First-principles data

HISS predicts that substitutional C on an O site near the amorphous SiO₂/amorphous InGaZnO₄ interface (1.7 Å into the amorphous InGaZnO4 from interface 1) (remark: one site in one model; one charge is only metastable; includes a wider rearrangement of the stack; an unsure charge correction; its depth differs with its charge; the same calculation in HSE06 missed its lab check) has a Fermi level above the amorphous InGaZnO₄ VBM at which charge states +6 and +5 have equal formation energy of 4.84 eV.
HISS gives a Ga vacancy with added 2 H near the interface of amorphous Al2O3 on amorphous InGaZnO4 (2.2 Å into the amorphous InGaZnO4 from interface 1) (remark: one site in one model; a metastable level in HSE06; the glass itself may hold the carrier; includes a wider rearrangement of the stack; the same calculation in HSE06 missed its lab check) a Fermi level above the amorphous InGaZnO₄ VBM at which charge states +1 and 0 have equal formation energy of 2.88 eV.